- Fe(CO₃)(O₂) (P1, no. 1): r²SCAN+U+rVV10 stiffness coefficient c24 2.1 GPa, stiffness coefficient c25 5.1 GPa, stiffness coefficient c26 10.8 GPa, stiffness coefficient c34 4.6 GPa, stiffness coefficient c35 -1.4 GPa, stiffness coefficient c36 1.6 GPa
- AlSn4Se6 (P1): r²SCAN + spin-orbit coupling SOC-induced valence-band spin splitting 97 meV, conduction-band spin splitting Δc 0.00 meV, SOC-induced spin-splitting parameter α (conduction band) 0.15 eV Å